{"compound": "AlInSc2N4", "space_group": "Cm, monoclinic", "system": "neutral Sc on the Al site, 32-atom cell, chemical potentials of the pure elements", "method": "r2SCAN+rVV10", "remark": "doubtful: it includes the strain energy of another functional's geometry", "formation enthalpy [eV]": -2.2}
{"compound": "ZrHf7C4N4", "space_group": "Fmm2, orthorhombic", "system": "neutral vacancy on the Hf sublattice (site 4 of 5), 32-atom cell, chemical potentials of the pure elements", "method": "PBEsol", "formation enthalpy [eV]": 5.4}
{"compound": "Cs2HfCl6", "space_group": "Fm-3m", "system": "neutral Cs vacancy, 36-atom cell, from the pure elements", "method": "PET-OMat-S (machine-learned potential)", "formation enthalpy [eV]": 3.8}
{"compound": "Bi2Sb2STe5", "space_group": "P1, triclinic", "system": "neutral Sb on the Te site (site 1 of 5), 30-atom cell, chemical potentials of the pure elements", "method": "PET-OMAD-S (machine-learned potential)", "formation enthalpy [eV]": 0.4}
{"compound": "NbTaN2", "space_group": "P-3m1, trigonal", "system": "neutral vacancy on the Nb sublattice, 32-atom cell, chemical potentials of the pure elements", "method": "PET-OMat-S (machine-learned potential)", "formation enthalpy [eV]": 1.2}
{"compound": "4H-SiC", "space_group": "P63mc", "system": "neutral C interstitial, 32-atom cell, C-rich", "method": "PBE", "formation enthalpy [eV]": 6.6}
{"compound": "Ga2NAs", "space_group": "P-4m2", "system": "neutral N interstitial, 32-atom cell, from the pure elements", "method": "PET-OMat-S+D3(BJ) (machine-learned potential)", "formation enthalpy [eV]": 0.7}
{"compound": "Ti2SiGe", "space_group": "Pmmm, orthorhombic", "system": "neutral vacancy on the Ge sublattice, 32-atom cell, chemical potentials of the pure elements", "method": "PET-OMat-S (machine-learned potential)", "formation enthalpy [eV]": 2.0}
{"compound": "Ru6NbTi5", "space_group": "I4/mmm, tetragonal", "system": "neutral vacancy on the Ti sublattice (site 2 of 3), 24-atom cell, chemical potentials of the pure elements", "method": "PET-MAD-S 1.6 (machine-learned potential)", "formation enthalpy [eV]": 3.4}
{"compound": "wurtzite BN", "system": "neutral H interstitial defect, biaxially strained by +2.4% in the (0001) plane, supercell of 48 atoms, boron-rich", "method": "LDA", "remark": "doubtful: it includes the strain energy of another functional's geometry", "formation enthalpy [eV]": 4.0}
{"compound": "AlIn6P2As5", "space_group": "P1, triclinic", "system": "neutral vacancy on the As sublattice (site 4 of 5), 28-atom cell, chemical potentials of the pure elements", "method": "MACE-MPA-0+D3(BJ) (machine-learned potential)", "formation enthalpy [eV]": 1.8}
{"compound": "TiTa3C4", "space_group": "Pmmm, orthorhombic", "system": "neutral Ti on the Ta site (site 1 of 2), 32-atom cell, chemical potentials of the pure elements", "method": "PBE", "formation enthalpy [eV]": -0.7}
{"compound": "MoAlB MAB phase", "space_group": "Cmcm", "system": "neutral Mo-on-Al antisite, 30-atom cell, from the pure elements", "method": "PET-OMat-S (machine-learned potential)", "formation enthalpy [eV]": 1.5}
{"compound": "TaWMo2P4", "space_group": "Amm2", "system": "neutral P vacancy (next to 3 Mo, 2 Ta and 1 W), 24-atom cell, from the pure elements", "method": "r2SCAN", "remark": "doubtful: it includes the strain energy of another functional's geometry", "formation enthalpy [eV]": 3.2}
{"compound": "In2Ag9Au", "space_group": "P4/mmm, tetragonal", "system": "neutral Au self-interstitial, 24-atom cell, chemical potentials of the pure elements", "method": "PBEsol", "remark": "doubtful", "formation enthalpy [eV]": 3.4}
{"compound": "H2CdGeO4", "space_group": "Pm, monoclinic", "system": "neutral vacancy on the H sublattice (site 2 of 2), 32-atom cell, chemical potentials of the pure elements", "method": "PBEsol", "formation enthalpy [eV]": 2.7}